Simulation summary

- Cd2GeAs4 [Pnma], Na substituting for Cd, 1 in 8: r2SCAN+SOC (remark: doubtful: it includes the strain energy of another functional's geometry) substitution energy E_sub -0.10 eV
- LaB2C [R-3m, rhombohedral], substitutional Sc on the La site (Sc_La) (3-fold site), 1 of 6 replaced: PBEsol substitution energy E_sub 0.13 eV
- Hf3Zr2C3N2 [Cm, monoclinic], substitutional P on the C site (P_C) (site 3 of 3), 1 of 9 replaced: r2SCAN+rVV10+SOC (remark: doubtful: it includes the strain energy of another functional's geometry) substitution energy E_sub 1.12 eV
- Sc5Ir6Sn [C2/m, monoclinic], substitutional Ti on the Sc site (Ti_Sc) (site 2 of 3), 1 of 10 replaced: HSE06 substitution energy E_sub 0.46 eV